PBEsol on r2SCAN+rVV10 geometries run on a free-standing (100) film of 8 cation layers cut from tetragonal (P42/nmc) Hf0.5Zr0.5O2, indexed on a 3.6 × 3.6 × 5.2 Å cell, Hf and Zr in alternate planes, with 3 × (O replaced by 2 F) on each face per 37 Å² cell (remark: not checked against measurements; the bare film is only metastable; it may have no barrier to the lower form; only metastable) finished: ΔE_rxn per O exchanged for 2 F (clean-slab reference, HF consumed, H2O formed, negative if favored) = -1.782 eV
CCSD(T)//ωB97X-D3(BJ) run on gas-phase dissociative electron attachment e⁻ + PMe2(OSiMe3) → PMe(OSiMe3) + CH3⁻ (remark: not checked against measurements) finished: Eth (thermochemical, 0 K) = 3.02 eV
optB88-vdW//rev-vdW-DF2 run on the reaction cyclo[CH(O)CH2CH2CHCHCH2CH2CH]* + O* → cyclo[CCH(O)CH2CH2CHCHCH2CH2]* + OH* on Ir(100) (remark: not checked against measurements) finished: energy change of the surface reaction, each species adsorbed on its own = -0.95 eV
r2SCAN on HSE06 geometries run on α-Al2O3, substitutional carbon impurity at the aluminum site complexed with a substitutional calcium impurity at the aluminum site, charge -3, spin 1/2, about C1 symmetry, nucleus: Ca with 6 O at 2.06 to 2.40 Å and 1 C at 2.75 Å, part of the defect, 2.75 Å from the atom with the most spin (remark: the isotropic part lacks core polarization) finished: isotropic hyperfine coupling constant a_iso of ⁴³Ca = 0.63 MHz, anisotropic ⁴³Ca hyperfine constant b (A∥ = a + 2b) = -0.12 MHz
r2SCAN meta-GGA run on ferroelectric orthorhombic HfO2, substitutional carbon impurity at the oxygen site complexed with a substitutional magnesium impurity at the hafnium site, charge +4, at a 4-fold site of O, C1 symmetry, local vibrational mode: the 2nd highest of 4 (remark: its lab check passed, but had no case like this) finished: harmonic frequency = 1378 cm⁻¹, ω_harm (¹²C → ¹³C at the defect's C) = 1339 cm⁻¹
r2SCAN+rVV10 run on 4H-SiC(000-1) terminated by one H per top-layer C atom, after adsorption of 8.1 H nm⁻², removal of one surface atom as SiH4(g), 0.98 nm² supercell (remark: not checked against measurements; a rebuilt layer, which a real surface needn't reach; an upper bound; its electronic state is in doubt; not fully relaxed; on the hexagonally stacked one of this polytype's two terraces) finished: energy cost of removal at the easiest site found, with any ligands abstracted from the surface = 4.06 eV
PBEsol on HSE06 geometries run on C-type Y2O3, substitutional hafnium impurity at the yttrium site complexed with a substitutional nitrogen impurity at the oxygen site, charge -1, spin 1/2, on the Y site with 6 O at a mean 2.28 Å, about C1 symmetry, nucleus: Y with 6 O at 2.25 to 2.38 Å, 3.8 Å from the atom with the most spin finished: spin density integrated over the atom's Voronoi cell = 0.117 electrons
DFT (PBEsol) run on Cu (Fm-3m), ordered alloy formed by replacing 1 out of every 16 Cu atoms with Ta, Cu15Ta, no net charge, symmetry Im-3m, stretched along [110], other stresses zero finished: true stress σ at a tensile strain of 1% = 1.26 GPa, true stress σ at a tensile strain of 2.5% = 2.72 GPa, true stress σ at a tensile strain of 5% = 4.22 GPa, true stress σ at a tensile strain of 5.6% = 4.34 GPa, true stress σ at a tensile strain of 6.2% = 4.42 GPa, true stress σ at a tensile strain of 7.5% = 4.31 GPa
HSE06-D3(BJ)//r2SCAN+rVV10 run on fluorinated β-Ga2O3(010), with 2.9 terminal F and 8.7 bridging F per nm², etch step *GaF3 + *O + HF(g) + H2O(g) → *GaF3-F + *O-H + H2O(g) (HF splitting its H-F bond over GaF3 and O, with H2O as the proton's relay), 1.37 nm² cell (remark: the surface is metastable, as it has a lower form) finished: theoretical Eg of the thin slab before reaction, surface states included = 4.51 eV, HOMO level of the slab before the etch step (E_vac = 0) = -9.86 eV, slab LUMO energy vs. vacuum before the reaction step = -5.35 eV, theoretical band gap Eg of the thin slab after reaction (surface states included, any gas-phase product removed) = 4.57 eV, highest occupied eigenvalue of the reacted slab, referenced to the vacuum level, with no gas-phase products present = -10.35 eV, E_LUMO of the reacted slab (E_vac = 0, any gas product removed) = -5.79 eV
PBE0-D3(BJ)//ωB97X-D3(BJ) run on gas-phase dissociative electron attachment e⁻ + Cu(acac)(thf) → Cu(acac)⁻ + THF, acac: acetylacetonato, thf: tetrahydrofuran (remark: not checked against measurements) finished: Eth (thermochemical, 0 K) = 0.45 eV
r2SCAN meta-GGA run on amorphous Ga-Zn oxide (Ga:Zn = 1:2), Zn atom (bonded to 4 O; 3.34 Å from the defect) at an O vacancy (charge +2; the missing O was bonded to 4 Zn; nearest metals Zn at 2.2 Å, Zn at 2.6 Å, Zn at 2.8 Å, Ga at 3.1 Å and Zn at 3.3 Å) (remark: such values missed their lab check; a learned potential made the glass; includes a lasting rearrangement of the glass) finished: zinc-67 quadrupolar coupling C_Q = 18.1 MHz, quadrupolar asymmetry parameter ηQ = 0.51
B3LYP-D4/C-PCM with 12 explicit outer waters run on aqueous [Ce(C6H5O7)(H2O)5]⁺, dodecahedral, singlet, ligand bound by 1 alcohol O and 2 carboxyl O, protonated at carboxyl O; ligand, in any protonation state: citrate finished: average of the Ce–O(alcohol) bond lengths = 2.116 Å, mean length of the Ce–O bonds to the ligand's carboxyl donors = 2.376 Å, average cerium–water bond length = 2.484 Å, nHB donated to outer-shell waters = 9, count of accepted hydrogen bonds from outer-sphere water = 5
optB88-vdW//rev-vdW-DF2 run on Ni(EtCp)2 adsorbed on Ni/Si-terminated NiSi(111) precovered with 5.2 Cl per nm², supercell area of 1.54 nm² (remark: the same calculation in rev-vdW-DF2 missed its lab check on clean surfaces; the layer rearranges into a higher form than its reference, and a lower one may exist; the search may have missed a lower arrangement of the layer) finished: ΔE_ads (negative for stable adsorption) = -1.56 eV, ΔΔE_ads vs. clean surface (positive = weaker binding) = 0.66 eV
r2SCAN ΔSCF on r2SCAN+rVV10 geometries run on Si(100)-(2×1), with one F on each dimer atom, C atom (bonded to 3 H and C; one of 3 alike) of intact adsorbed AlEt3, coverage 0.85 per nm² (remark: its lab check passed, but had no case like this; at best metastable, as a reacted form is lower) finished: C 1s core ionization energy (relative to the vacuum level of the surface with no adsorbate, calibrated using one experimental peak) = 289.38 eV
HISS + transition-state theory with r2SCAN prefactors run on interstitial O in amorphous InGaZnO4, mean over sites (remark: a learned potential made the glass; not checked against measurements; it may sooner change its charge at some sites; a lower hop is often missed) finished: log10 of the lowest-barrier hop rate per second, charge -2, spare oxide ion moving on, at 100 °C = -0.9, log10 of the lowest-barrier hop rate per second, charge -2, spare oxide ion moving on, at 250 °C = 3.2, log10 of the lowest-barrier hop rate per second, charge -2, spare oxide ion moving on, at 400 °C = 5.4
ωB97M-V//ωB97X-D3(BJ) run on the gas-phase oxidative addition Mo(CH2CHCHCH2)2 + SiH2Cl2 → Mo(CH2CHCHCH2)2(SiH2Cl)Cl (remark: this method missed its lab check on activation energies; a lower saddle may exist) finished: activation enthalpy at 298 K relative to the separated reactants on the triplet surface = -10.0 kJ/mol
ωB97M-V/SMD//B3LYP-D4 run on intermediate in the aqueous cleavage of the Si-Si bond of Si(OH)3-SiH2CH3 (a cluster model of carbon-doped silicon) by water, 3 further explicit waters, in pure water, associative path; at this point: adduct finished: WBI of the Si–Si bond to the leaving group = 0.89, central Si atomic charge (IAO) = 1.50 e, IAO atomic charge on the departing Si atom = 0.53 e
a mean-field microkinetic model on optB88-vdW//rev-vdW-DF2 (worse than guessing on published processes) run on thermal ALD of Pt on Pt(111) from Pt(CH3)2(cod), then CH3CH2I, then H2, doses: 10 Pa for 2 s then 100 Pa for 10 s then 100 Pa for 10 s, with 5 s purges, cod: 1,5-cyclooctadiene (remark: this model missed its lab check; the precursor already loosens a ligand as it lands; the model has no sink for the precursor's carbon, so any that stays limits growth; self-limited growth, with solid C favoured) finished: net Pt atom uptake per ALD cycle at 400 °C = 1.1 atoms/nm²
r2SCAN-D4//ωB97X-D3(BJ) run on loss of neutral MgH on electron ionization of gaseous MgH(NiPr2) to leave a rearranged NiPr2⁺ cation and 2 free electrons (remark: not checked against measurements) finished: Eth (thermochemical, 0 K) = 7.58 eV
r2SCAN molecular dynamics run on α-cristobalite SiO2 (101), 4.9 OCH3 nm⁻², one impact of a neutral 25 eV Ar atom, incident along the surface normal, path 2.00 Å from H at 1.9 Å above the top and 1.51 Å from H at 0.6 Å above the top, substrate at 0 K, depths relative to the highest host atom, positive downward (remark: one trajectory, not a mean) finished: shortest projectile–atom distance in the 292.7 fs snapshot = 2.72 Å
r2SCAN meta-GGA run on amorphous indium gallium oxide with an atomic In:Ga ratio of 1:1, Ga atom (with a share of the trapped electrons; neighbours O at 1.90, 1.90 and 1.97 Å; nearest metal In at 2.71 Å; 1.44 Å from the defect) at an O vacancy with one H 2.1 Å away (charge -1; as H on metal; the missing O was bonded to 1 In and 2 Ga; the metals nearest to the vacant site are Ga at 1.4 Å, In at 1.7 Å, Ga at 2.5 Å, Ga at 3.4 Å and Ga at 3.4 Å) (remark: not checked against measurements; a learned potential made the glass; the structure isn't a minimum in HSE06; metals trap two of the electrons, and in HSE06 such forms are almost never as stable as charge +1; without the cell's charged background, about 0.2 eV higher per unit of positive charge; with the core hole its sign may differ) finished: initial-state gallium 1s core-electron binding energy minus its mean value in the film without defects = 0.04 eV, defect-induced initial-state shift in the Ga 1s binding energy of the same atom = 0.10 eV
RPBE-D3(0) on r2SCAN+rVV10 geometries run on one H2O molecule on free-standing graphene with a four-atom hole (one C and its three neighbours), at the equilibrium physisorption geometry finished: total spin moment Ms = 0.00 μB
LAK on r2SCAN geometries run on amorphous indium zinc oxide with an atomic In:Zn ratio of 1:3, In atom (bonded to 6 O; 3.78 Å from the defect) at an O vacancy (charge +2; the missing O was bonded to 1 In and 3 Zn; nearest metals Zn at 2.2 Å, Zn at 2.4 Å, Zn at 2.4 Å, In at 2.6 Å and Zn at 3.1 Å) (remark: such values missed their lab check, which had only other elements; a learned potential made the glass) finished: ¹¹⁵In quadrupolar coupling constant C_Q = 205 MHz
HSE06 hybrid DFT run on interstitial-type O defect near the interface of a monoclinic ZrO2(001) layer on non-crystalline SiO2, 4.1 Å into the amorphous SiO2 from interface 1, bonded to 2 Si at charge 0, bonded to 2 Si at charge -2, Fermi level at the VBM of monoclinic ZrO2, against O2 molecules (remark: one site in one model; includes a wider rearrangement of the stack; the defect moves or rebonds away from this site; not converged with the cell's size; its depth differs with its charge; not checked against measurements) finished: defect formation energy E_f for q = -2 = 6.82 eV
PBE0-D3(BJ)/SMD//B3LYP-D4 with no outer waters run on aqueous conversion of [Co(C2H6NO)(H2O)4]²⁺ (octahedral, singlet, ligand bound by 1 alcohol O and 1 amine N) to [Co(C2H7NO)(OH)(H2O)3]²⁺ (octahedral, singlet, ligand bound by 1 alcohol OH and 1 amine N, protonated at coordinated alcohol O), balanced by liquid water; ligand, in any protonation state: ethanolamine (remark: not checked against measurements) finished: standard ΔG at 25 °C = 5.3 kJ/mol
r2SCAN meta-GGA run on 2H-MoS2 (P6_3/mmc), substitutional chlorine impurity at the sulfur site complexed with a substitutional selenium impurity at the sulfur site, 2H polytype, experimental lattice constants, charge state +1 finished: mean Bader charge per atom for 3 Mo atoms lying 1.9 Å from the defect center = 1.20 e, mean Bader charge per atom for 6 S atoms lying 3.5 Å from the defect center = -0.60 e, mean Bader charge per atom for 5 S atoms lying 3.6 Å from the defect center = -0.61 e
ωB97M-V/SMD//B3LYP-D4 run on aqueous-phase scission of the hafnium–oxygen bond in Hf(OH)F2-OHf(OH)3 (a molecular model for HfO2) by the F⁻ ion, 3 additional explicit H₂O, etchant at 1 mol L⁻¹, path starting with binding of the new group at the metal center (remark: this method missed its lab check; the metal has fewer neighbors than in many solids, so may react far more easily than its film; the metal may hold too few waters; ωB97M-V's barriers on metals are below measured ones; forms with a further bridge, which can be much lower, were left out) finished: in vacuo electronic energy contribution to the free energy of activation at 25 °C = 60.6 kJ/mol, implicit solvation contribution to the free energy barrier at 25 °C = 6.6 kJ/mol, vibrational zero-point term in the activation Gibbs energy at T = 25 °C = 2.6 kJ/mol, thermal enthalpy correction to ΔG‡ (excluding ZPE) at 25 °C = -2.0 kJ/mol, −TΔS‡ at 25 °C = 4.0 kJ/mol
binary-encounter-Bethe (BEB) theory on G0W0 levels//ωB97X-D3(BJ) run on gaseous RuCpCl, name: chloro(cyclopentadienyl)ruthenium (remark: not checked against measurements) finished: peak total electron-impact ionisation cross-section = 22.0 Å², electron energy E_max at peak ionization cross section = 71 eV
r2SCAN meta-GGA run on La at the Σ3 (111)[1-10] symmetric tilt grain boundary of bcc Mo, 0.69 nm² per solute atom (remark: not checked against measurements) finished: free surface segregation energy E_seg (bulk Mo substitutional reference, as-cleaved solute site, exothermic negative) = -3.26 eV
ωB97M-V/C-PCM//B3LYP-D4 run on cleavage by aqueous HF of the Hf–N bond in a HfF3-NH2 cluster modeling the oxidized surface of hafnium nitride, 3 additional explicit H₂O, etchant at 1 mol L⁻¹, path starting with binding of the new group at the metal center (remark: this method missed its lab check; the metal has fewer neighbors than in many solids, so may react far more easily than its film; the metal may hold too few waters; ωB97M-V's barriers on metals are below measured ones) finished: Gibbs free energy barrier at 25 °C (largest rise from the reactants or any preceding minimum) = 43.7 kJ/mol, log10 of the reaction rate per bond in 1/s from the Eyring equation at 25 °C with 1 M etchant = 5.1
HISS run on zinc-blende GaAs, tungsten interstitial, net magnetization 3 μB (q = +3), 2 μB (q = +2) finished: ΔQ in the one-dimensional configuration coordinate diagram (+3/+2) = 2.30 amu^½ Å, maximum ionic displacement between the +3 and +2 charge states = 0.11 Å
r2SCAN meta-GGA run on amorphous gallium zinc oxide with an atomic Ga:Zn ratio of 5:1, Zn atom (neighbours O at 1.96, 1.96, 2.07 and 2.08 Å; nearest metal Ga at 2.92 Å; 3.93 Å from the defect) at an O vacancy (charge +2; the missing O was bonded to 3 Ga; nearest metals Ga at 1.5 Å, Ga at 2.0 Å, Ga at 2.8 Å, Ga at 3.0 Å and Ga at 3.4 Å) (remark: not checked against measurements; a learned potential made the glass; without the cell's charged background, about 0.2 eV higher per unit of positive charge; with the core hole its sign may differ) finished: initial-state zinc 1s core-electron binding energy minus its mean value in the film without defects = -0.29 eV, defect-induced initial-state shift in the Zn 1s binding energy of the same atom = -0.44 eV